First-principles data

When an In atom (neighbours O at 2.06, 2.15, 2.23, 2.25, 2.27 and 2.33 Å; nearest metal Ga at 2.96 Å; 2.87 Å from the defect) at interstitial H (charge 0; as H on metal; nearest metals Zn at 1.7 Å, Ga at 2.2 Å, Ga at 2.7 Å, In at 2.9 Å and Zn at 3.2 Å) in amorphous InGaZnO4 quenched at 3 K/ps is calculated with HSE06 on r²SCAN geometries (remark: a learned potential made the glass; this method's Ga and In couplings were 30 to 70% too small in two measured radicals; the isotropic part lacks core polarization; this form is never the stable one in HSE06), the isotropic ¹¹⁵In hyperfine coupling is -42.7 MHz, the principal ¹¹⁵In hyperfine value (smallest in size) is -41.4 MHz, the principal ¹¹⁵In hyperfine value (middle in size) is -42.3 MHz and the principal ¹¹⁵In hyperfine value (largest in size) is -44.4 MHz.